Calculated properties

crystal  space group  case  method  remark  result
cubic MgZn₇Se₈  F-43m  substitutional N on the Se site, an ordered alloy, on the 16e site with 3 Zn + 1 Mg neighbours at a mean 2.47 Å  DFT (r2SCAN)  -  unpaired-spin count for q = 0 1; unpaired-spin count for q = -1 0.0
rhombohedral barium titanate  -  substitutional W on the Ti site  DFT (r2SCAN)  the spin is unsure  unpaired-spin count for q = +2 0.0; unpaired-spin count for q = +1 1
Al7BN8  Cm  interstitial Cr, an ordered alloy  DFT (r2SCAN)  a lower state may be missing  unpaired-spin count for q = +3 3; unpaired-spin count for q = +1 3; unpaired-spin count for q = 0 2; unpaired-spin count for q = -1 1; unpaired-spin count for q = -2 2; unpaired-spin count for q = -3 3